Computed values

CdF6I2Pa (Cmmm); r²SCAN+rVV10; unscreened plasma energy of free electrons: 3.14 eV; least unscreened plasma energy over polarisations: 0.00 eV; lowest plasmon: 3.15 eV; interband onset: 6.02 eV; width of clear window above plasmon: 2.87 eV; sunlight absorbed by an opaque piece: 65 %